DFT results

At the LAK on r2SCAN geometries level, an H atom (neighbours Ga at 1.54 Å (which has 3 O), Ga at 1.93 Å (4 O); nearest O at 2.38 and 2.50 Å) at an O vacancy holding one H (charge 0; as H on metal; the missing O was bonded to 3 Ga; nearest metals Ga at 1.4 Å, Ga at 1.8 Å, Ga at 2.6 Å, Ga at 3.4 Å and Ga at 3.5 Å) in non-crystalline Ga2O3 (remark: a learned potential made the glass; this form is never the stable one in HSE06) shows a l = 0 component of the spin population in the atom's PAW augmentation sphere of 0.001 electrons.